Calculations on the reaction O-H* + HfCl4 → O-HfCl3* + HCl at a full inhibitor layer of butanoic acid (bound by nPrCOOH + OH* → C4H7O2* + H2O; 3.4 per nm²), less one molecule per cell, on a-SiO2 with a surface OH coverage of 4.1 per nm² (1.45 nm² cell, gas at 10 Pa) with transition-state theory on r2SCAN+rVV10 (remark: not checked against measurements; an unconfirmed saddle; one patch of a glass that a learned potential made; the separated products may be too high; the slab has a lower form; with estimated vibrations) yield a lg(r_net / s⁻¹) per site, competing pathways excluded, T = 150 °C of 1.2, a lg(r_net / s⁻¹) per site, competing pathways excluded, T = 250 °C of 3.8 and a lg(r_net / s⁻¹) per site, competing pathways excluded, T = 350 °C of 4.1.